DFT results

Formula	System	Functional	Remark	Result
an O vacancy with added N near the interface of amorphous SiO2 on amorphous InGaZnO4 (model 2)	0.5 Å into the amorphous InGaZnO4 from interface 2	HISS	one site in one model; the glass itself may hold the carrier; includes a wider rearrangement of the stack; an unsure charge correction; the same calculation in HSE06 missed its lab check	+5/+4 trap level above the valence band edge of amorphous InGaZnO4 0.78 eV
O interstitial near the amorphous HfO2/amorphous InGaZnO4 interface	depth 0.7 Å in amorphous InGaZnO4 measured from interface 1, bonds to 1 In and 1 O in the +1 charge state and to 1 Ga, 1 In and 1 Zn in the -2 state	HISS	one site in one model; a metastable level in HSE06; the glass itself may hold the carrier; the defect moves or rebonds away from this site; its depth differs with its charge; the same calculation in HSE06 missed its lab check	0/-1 trap level above the valence band edge of amorphous InGaZnO4 3.35 eV